formula, space group, system, functional, remark, result
SrZnSn, "P-6m2, hexagonal", -, DFT (LDA), -, mean atomic volume 27 Å3/atom
Cd₂HgS₂Te, "I-4m2, tetragonal", -, DFT (r2SCAN), -, formation enthalpy -0.5 eV/atom
LaYAl₂O₆, "Pmma, orthorhombic", ordered Pmma structure with 67% unlike-atom pairs, DFT (r2SCAN), -, relative energy vs. Imm2 ordering 3.309 meV atom⁻¹
InGaS₃, "P6₁, hexagonal", -2% isotropic strain within the (0001) plane, PET-OMAD-S (machine-learned potential), -, mean atomic volume 23 Å3/atom
FeCo₃Zn₄, "P4/mmm, tetragonal", +1.5% isotropic strain within the (001) plane, DFT (PBEsol), -, total magnetic moment per atom 0.7 μ_B/atom
PtCoCu₂Al₆, "P3m1, trigonal", -, DFT (LDA), doubtful: it includes the strain energy of another functional's geometry, formation enthalpy -0.5 eV/atom
Ru₃PtAl₄, "R-3m, rhombohedral", -, PET-OMat-S (machine-learned potential), -, mean atomic volume 14 Å3/atom
LaPdAl, "P-6m2, hexagonal", -, MS-PBEl, -, theoretical E_gap 0.0 eV